First-principles data

Q: What does HSE06 hybrid DFT give for an added N atom (bonded to 1 O at 1.47 Å, 1 Si at 1.78 Å, 1 Zn at 1.91 Å and 1 In at 2.28 Å; 0.3 Å into the amorphous InGaZnO4 from the interface) at an O vacancy with added N (charge +1; 0.3 Å into the amorphous InGaZnO4 from the interface) in a stack of amorphous SiO2 on amorphous InGaZnO4 (remark: one small model of the interface; includes a wider rearrangement of the stack)?
A: The ground-state intrinsic atomic orbital charge q_IAO of N is -0.75 e.